First-principles data

## Cs₂AgTaTe₄ [Fddd]
an optimally tuned hybrid (PBE-based) results
tuned share of exact exchange at short range: 31.5 %
spread of the Wannier function that it's tuned on: 3.45 Å²

## Na₄SnSe₄ [P-42₁c], neutral point defect v_Se, Se-rich regime
DFT-r2SCAN results
formation energy: 1.92 eV